Task: estimate the r2SCAN+rVV10 with HSE06 band edges result for a H interstitial defect in LiCaYBr₆ [P3̄1c, #163] (at the defect's most favorable μ limit).
Answer: formation energy at the VBM for charge state +1 -0.52 eV, formation energy at the VBM for charge state 0 2.98 eV and formation energy at the VBM for charge state -1 5.37 eV